DFT results

LDA (VWN) predicts that Al4N3P in P3m1 has a density of states within about 0.2 eV of the Fermi level of 0.051 states/eV per atom. DFT (PBEsol) predicts that NiCuIn4 in P4/mmm has a density of states within about 0.2 eV of the Fermi level of 0.352 states/eV per atom. DFT (PBEsol) gives La2Pd2PSbO2 in P4mm (on the lattice of La2Pd2PAsO2) a density of states within about 0.2 eV of the Fermi level of 0.410 states/eV per atom. OFR2 gives HfTaCN in Pmma (on the lattice of HfZrCN) a density of states within about 0.2 eV of the Fermi level of 0.284 states/eV per atom.